Formula; Space group; Method; Average volume per atom [Å³ per atom]
VTaO4; Cmc21; PBEsol; 11.5